Computed values

Hf3S5Se (P3m1, #156), neutral vacancy on the Se sublattice (VSe), 36-site supercell, all Δμ = 0 relative to the elemental phases by rev-vdW-DF2 (remark: doubtful) => ΔEf 3.66 eV
cubic CsO4Cl (F-43m), (001) surface, 4.0 Å film by r²SCAN => ionization potential (IP) 7.22 eV
Ga6As2PSb3 (P31m, #157) by PET-OMat-S (machine-learned potential) => enthalpy of formation -0.20 eV per atom
Mn3Sn (P63/mmc, #194), substitutional Ga impurity at the Sn site (GaSn), 1/6 substitution by GGA-PBE => net μ_spin per cell 29.94 Bohr magnetons, maximum local spin moment 1.715 Bohr magnetons
Ag3Zn3Ge2 (Pmm2, #25), neutral vacancy on the Ag sublattice (VAg) (site 1 of 2), cell size N_atoms = 32 by GGA-PBE => average displacement of first-nearest-neighbor atoms away from the defect site -0.050 Å, displacement d_max of the most displaced host atom 0.140 Å
SnSi3O8 (Pmmm, #47) by GGA-PBEsol => unit cell dimension a 2.816 Å, cell parameter along the b axis 6.159 Å, c-axis lattice parameter 6.214 Å, ρ_calc 5.099 g/cm³, mean nearest-neighbor separation 1.806 Å, average distance from Si to its 6 nearest neighbors 1.829 Å
NiAs-type PtBi (P63/mmc), (10-10) surface, 15.1 Å film by GGA-PBEsol => mean nearest-neighbor separation 2.783 Å, film thickness (nucleus to nucleus) 13.50 Å, shortest interatomic distance 2.731 Å
ScPb2NbO6 (Amm2, #38) by r²SCAN (remark: doubtful) => conduction-band effective mass 1.04 m₀
zinc-blende AlP (F-43m), (110) surface, 9.7 Å film by LDA => ionization potential (IP) 5.86 eV
Sn2S3Se (Cm, #8), two-dimensional crystal, thickness of 2 layers by PBE+D3(BJ) (remark: doubtful) => electron affinity 5.10 eV
Nb2AlC MAX phase (P63/mmc), neutral Al vacancy, 32-atom cell, from the pure elements by PET-OMAD-S (machine-learned potential) => ΔEf 2.72 eV
alpha-gold monoselenide by r²SCAN => density of electronic states g(E) within roughly 0.4 eV on either side of the Fermi level 0.123 states/eV per atom